Computed values

Formula	System	Functional	Remark	Result
Rh(111) slab, initially bare, with Cl surface coverage of 8.0 atoms per square nanometre	0.75 nm² supercell	r2SCAN+rVV10	r2SCAN+rVV10's magnetism here may be an artefact	mean Bader charge before the modification (surface Rh bonded to 1 Cl of the added atoms) -0.05 e; mean Bader charge after the modification (surface Rh bonded to 1 Cl of the added atoms) 0.16 e; mean length of the intact back bonds to Rh before the modification (surface Rh bonded to 1 Cl of the added atoms) 2.668 Å; mean length of the intact back bonds to Rh after the modification (surface Rh bonded to 1 Cl of the added atoms) 2.668 Å
a rearranged form of hydroxylated hexagonal La2O3(0001), with OH, after adsorbing 3.3 HCl per nm²	1.20 nm² cell	r2SCAN+rVV10	a rebuilt layer, which a real surface needn't reach	mean Bader charge before the modification (surface La bonded to 1 Cl of the added atoms) 2.15 e; mean Bader charge after the modification (surface La bonded to 1 Cl of the added atoms) 2.14 e; mean length of the intact back bonds to O before the modification (surface La bonded to 1 Cl of the added atoms) 2.533 Å; mean length of the intact back bonds to O after the modification (surface La bonded to 1 Cl of the added atoms) 2.536 Å
Au(100) slab, initially bare, with S surface coverage of 17.8 atoms per square nanometre	1.34 nm² supercell	r2SCAN+rVV10	a rebuilt layer, which a real surface needn't reach	mean Bader charge before the modification (surface Au bonded to 1 S of the added atoms) 0.01 e; mean Bader charge after the modification (surface Au bonded to 1 S of the added atoms) 0.08 e; mean length of the intact back bonds to Au before the modification (surface Au bonded to 1 S of the added atoms) 2.900 Å; mean length of the intact back bonds to Au after the modification (surface Au bonded to 1 S of the added atoms) 2.919 Å
initially bare tetragonal SrTiO3(001), SrO-ended, after replacing 2.5 O per nm² by S	1.21 nm² supercell	r2SCAN+rVV10	-	mean Bader charge before the modification (surface Sr bonded to 1 S of the added atoms) 1.61 e; mean Bader charge after the modification (surface Sr bonded to 1 S of the added atoms) 1.60 e; mean length of the intact back bonds to O before the modification (surface Sr bonded to 1 S of the added atoms) 2.667 Å; mean length of the intact back bonds to O after the modification (surface Sr bonded to 1 S of the added atoms) 2.687 Å
hydroxylated bixbyite Y<sub>2</sub>O<sub>3</sub>(111) surface bearing 3.1 bridging OH/nm², after 2.1 OH/nm² were substituted by Br	1.94 nm² supercell	r2SCAN+rVV10	-	mean Bader charge before the modification (surface Y bonded to 1 Br of the added atoms) 2.23 e; mean Bader charge after the modification (surface Y bonded to 1 Br of the added atoms) 2.20 e; mean length of the intact back bonds to O before the modification (surface Y bonded to 1 Br of the added atoms) 2.276 Å; mean length of the intact back bonds to O after the modification (surface Y bonded to 1 Br of the added atoms) 2.263 Å
initially bare GaN(10-10) with 6.1 N per nm² removed and 3 F put in place of each	0.99 nm² supercell	r2SCAN+rVV10	a rebuilt layer, which a real surface needn't reach	mean Bader charge before the modification (lifted surface Ga bonded to 3 F of the added atoms) 1.55 e; mean Bader charge after the modification (lifted surface Ga bonded to 3 F of the added atoms) 2.05 e
initially bare α-Al2O3(1-102), after replacing 0.8 O per nm² by 2 Cl each	1.22 nm² cell	r2SCAN+rVV10	-	mean Bader charge before the modification (surface Al bonded to 1 Cl of the added atoms) 2.58 e; mean Bader charge after the modification (surface Al bonded to 1 Cl of the added atoms) 2.57 e; mean length of the intact back bonds to O before the modification (surface Al bonded to 1 Cl of the added atoms) 1.880 Å; mean length of the intact back bonds to O after the modification (surface Al bonded to 1 Cl of the added atoms) 1.913 Å
Ru(0001), with a quarter layer of O in hcp hollows (2×2), after adsorbing 15.9 Cl per nm²	1.01 nm² cell	r2SCAN+rVV10	a rebuilt layer, which a real surface needn't reach	mean Bader charge before the modification (lifted surface Ru bonded to 5 Cl of the added atoms) 0.24 e; mean Bader charge after the modification (lifted surface Ru bonded to 5 Cl of the added atoms) 1.32 e; mean length of the intact back bonds to O, Ru before the modification (lifted surface Ru bonded to 5 Cl of the added atoms) 2.232 Å; mean length of the intact back bonds to O, Ru after the modification (lifted surface Ru bonded to 5 Cl of the added atoms) 2.218 Å
Ge(110) with 1 ML on-top H (one per top Ge) and 17.7 O/nm² adsorbed	1.36 nm² supercell	r2SCAN+rVV10	a rebuilt layer, which a real surface needn't reach	mean Bader charge before the modification (surface Ge bonded to 4 O of the added atoms) 0.31 e; mean Bader charge after the modification (surface Ge bonded to 4 O of the added atoms) 1.86 e; mean length of the intact back bonds to Ge before the modification (surface Ge bonded to 4 O of the added atoms) 2.435 Å; mean length of the intact back bonds to Ge after the modification (surface Ge bonded to 4 O of the added atoms) 2.418 Å